DFT results

| Compound | Space group | System | Theory | Remark | Result |
|---|---|---|---|---|---|
| VGe | P2_13 | (100) facet | r2SCAN | - | work function 4.23 eV |
| Y4GeN3 | P6_3/mmc | (21-30) facet | r2SCAN | - | E_surf 1.47 J m-2 |
| Ir2MnSi | I4/mmm | - | r2SCAN | - | largest atomic magnetic moment 3.67 Bohr magnetons; μ0M 0.00 T; absolute spin polarisation at the Fermi level 0.00 %; energy change from FM to the most stable non-FM ordering -15 meV per magnetic atom |
| Ba3HfTa4O15 | Pc | - | HSE06 | - | calculated Eg (direct) 4.21 eV; bandgap calculated with spin–orbit coupling (SOC) 3.84 eV |
| Nb12InSn3 | Pmmm | (112) facet | r2SCAN | - | E_surf 2.01 J m-2 |
| Gd2ZrO5 | Cmcm | - | HSE06 | - | calculated Eg (direct) 5.59 eV; density ρ 6.26 g/cm3; energy above the convex hull of competing phases 34 meV atom⁻¹ |
| caesium peroxide | Immm | - | r2SCAN+rVV10 | - | shear elastic modulus 6 GPa; elastic modulus 18 GPa |
| potassium graphitide | Fddd | - | r2SCAN | - | shear elastic modulus 79 GPa; elastic modulus 191 GPa |
| RuNbO4 | C2/m | - | r2SCAN | the magnetic order is undecided | largest atomic magnetic moment 0.60 Bohr magnetons; μ0M 0.00 T; absolute spin polarisation at the Fermi level 0.00 %; energy change from FM to the most stable non-FM ordering -1 meV per magnetic atom |
| Ta3Re | Fm-3m | - | r2SCAN | - | magnetization M 0.00 μB/atom |
| ZrTiN2 | R-3m | (10-14) surface | RPA, on RPBE's structures | - | E_ads^RPA(CO) -0.52 eV |
| AgIn2SbTe2 | I-4m2 | start: r²SCAN | G0W0 from r2SCAN | - | smallest direct quasiparticle gap from G0W0 on top of r2SCAN 0.42 eV; energy difference between the lowest direct and fundamental quasiparticle gaps (G₀W₀, r²SCAN starting point) 0.00 eV |